DFT results

With full matrix elements in PBEsol, on HSE06's bands, we obtain for AlInO3 (P63/mmc) an electron mobility calculated with full electron–phonon matrix elements of 310 cm² V⁻¹ s⁻¹ and a μh from full matrix elements of 10 cm² V⁻¹ s⁻¹. With full matrix elements in PBEsol, on HSE06's bands, we obtain for Li2Si2O5 (Ccc2) an electron mobility calculated with full electron–phonon matrix elements of 92 cm² V⁻¹ s⁻¹.